DFT-HSE06 predicts that a sheet of CaH2O2 has a calculated smallest direct gap of 5.059 eV.
DFT-PBEsol predicts that Co2NiSn2S2 (cobalt nickel tin sulfide) (C2/m) ([001] axis strained uniaxially by +1%) has a lattice parameter a of 9.168 angstrom, a lattice constant b of 5.308 angstrom, a cell length c of 5.388 angstrom, a theoretical density of 7.436 g cm⁻³, an average nearest-neighbour interatomic distance of 2.292 angstrom and a d_min(S–first shell) of 2.147 angstrom.